Computed values

HSE06 hybrid DFT run on C₆H₁₂PN₃S (#160) finished: theoretical band gap = 5.52 eV